Within OFR2, MnIr$_4$ (I4/m) (remark: not the ground state) is found to have a D(E) averaged from about 0.2 eV below to about 0.2 eV above E$_F$ of 0.884 states/eV per atom, a spin polarisation in the vicinity of the Fermi level of 31.64 % and a largest single-site spin moment (m$_{max}$) of 3.184 Bohr magnetons.

Within PET-OMat-S (machine-learned potential), Zr$_2$WCr$_2$Mo (C2/m) is found to have a formation energy from the elements of -0.1 eV per atom.